rhombohedral LaNiO3 by r2SCAN meta-GGA -> heat of formation -2.5 eV per atom
Mg2ZrTa2O9 (space group #167) by HSE06 hybrid DFT -> heat of formation -3.0 eV per atom
NaBO2 (space group R-3c) by HSE06 hybrid DFT -> calculated electronic band gap 6.0 eV
Pb(CN)I (space group #156) by HSE06 with spin-orbit coupling -> single-axis share of the spin texture at the conduction band minimum in HSE06 50 %, HSE06 spin-splitting energy ΔE at the CBM 64 meV, energy gap Eg from the HSE06 hybrid functional with spin–orbit interaction 2.62 eV, HSE06 VB-edge uniaxial spin fraction 50 %, HSE06 spin splitting at the valence band maximum 63 meV, HSE06 k-linear spin-splitting coefficient at the VBM 0.55 eV Å
MnCoRhSi (space group #216) by r2SCAN meta-GGA -> maximum on-site magnetic moment 3.46 μB, magnetic polarization J 1.20 T, magnitude of the spin polarization at the Fermi level 96 %, FM stabilisation energy against the most favourable competing order 203 meV per magnetic atom
BaAgScTe3 (space group #63) by r2SCAN meta-GGA -> total magnetic moment per atom 0.0 μB per atom
OI-titania (space group #61) by r2SCAN with the gap of HSE06, with independent particles -> k_film(532 nm) 0.00, index of refraction of the film at 532 nm 2.65
Cu3ZnPd2O6 (space group #47), temperature: 300 by Boltzmann equation in PET-OMat, on a structure that the potential relaxed and DFT didn't -> mean lattice thermal conductivity κL at room temperature (BTE, machine learning potential) 17.22 W/(m·K), lattice thermal conductivity (LTC) along the highest-LTC direction, MLFF-based BTE, 300 K 18.75 W/(m·K), lattice thermal conductivity along the least conductive direction at room temperature (BTE, machine-learned potential) 14.91 W/(m·K), κL anisotropy (max/min) at room temperature from the phonon BTE with an ML potential 1.26, κL,avg (300 K, isotopically pure, BTE, MLIP) 17.72 W/(m·K), mean frequency-normalised phonon linewidth at room temperature from MLIP-based Boltzmann transport 1.59 %
Hf2IrCuSn2 (space group #115), temperature: 300 by Boltzmann equation in r2SCAN -> Tr(κL)/3 (r2SCAN, T = 300 K) 11.1 W/(m·K), lattice thermal conductivity along the least conductive direction at room temperature (BTE, r2SCAN) 9.54 W/(m·K), κph anisotropy ratio (max/min, 300 K, r2SCAN-BTE) 1.24, mean phonon Γ/ω at room temperature (r2SCAN BTE) 0.54 %, Wigner coherence term as a fraction of the total lattice thermal conductivity at room temperature (r2SCAN, Boltzmann transport) 0.59 %
AgGaAlP5 (space group #82) by r2SCAN meta-GGA -> mean atomic volume 20 Å^3/atom
SnGe3Te4 (space group R3m) by r2SCAN+rVV10 -> density ρ 6.10 g/cc, formation energy with respect to competing phases 38 meV per atom, energy of cohesion 3.29 eV per atom
SrZn2O3 (space group Imm2) by r2SCAN meta-GGA -> calculated electronic band gap 2.4 eV
zirconium disilicide(201) surface (space group #137) by r2SCAN meta-GGA -> surface energy γ 1.8 J m-2
cesium selenite (space group #164) by r2SCAN meta-GGA -> bulk elastic modulus 22 GPa
Ag2InRhO4 (space group #162) by HSE06 hybrid DFT -> calculated electronic band gap 2.1 eV
YSiS3 (space group #148) by r2SCAN meta-GGA -> total magnetic moment per atom 0.0 μB per atom